Calculated properties

crystal; space group; system; method; result
orthorhombic Si2CGe; No. 31; -; revPBE+D3(BJ); density of states within about 0.2 eV of the Fermi level 0.132 states/eV per atom
PtAl; P4/mmm; (101) surface, 12.8 Å film; PBE; density of states within about 0.2 eV of the Fermi level 0.279 states/eV per atom
ZrTiNbN3; Imm2; (010) surface, 8.9 Å film; PBE; density of states within about 0.2 eV of the Fermi level 0.505 states/eV per atom
orthorhombic TaYSi2 (010); No. 26; 15.9 Å thick layer; r²SCAN; density of states within about 0.2 eV of the Fermi level 0.460 states/eV per atom
Nb2CS2; R-3m; sheet, 1 layer; LDA; density of states within about 0.2 eV of the Fermi level 0.286 states/eV per atom
orthorhombic SnZnCa2 (010); No. 38; 8.7 Å thick layer; PBE; density of states within about 0.2 eV of the Fermi level 0.699 states/eV per atom
TaNbC2; P4/mmm; -; r²SCAN; "density of states within about 0.2 eV of the Fermi level 0.315 states/eV per atom; mean Fermi velocity 9.203 10⁵ m/s"
orthorhombic YbSi (001); No. 63; 7.7 Å thick layer; r²SCAN; density of states within about 0.2 eV of the Fermi level 0.542 states/eV per atom